Calculated properties

Task: estimate the r2SCAN+U+rVV10 result for alpha-copper metavanadate (P-1).
Answer: spin-spiral energy gain over the lowest collinear state 0.0 meV per magnetic atom, proportion of the spin-twist energy penalty cancelled by competing interactions 25 %, canting angle from collinear alignment of the spin spiral's closest spins that rotate relative to each other 0.00 ° and magnitude of the spin-spiral wave vector q 0 ° per nm